surface reaction WCl6(ads) + AlH3(ads) → WCl5(ads) + AlH3Cl(ads) on W(110) / RPBE//rev-vdW-DF2 (remark: close to its periodic image, so may depend on the cell's size; the path may rise further; only an estimate, as no saddle converged; further bonds break past the saddle) / E_TS − E_IS, with the reactants adsorbed separately as the initial state: 0.76 eV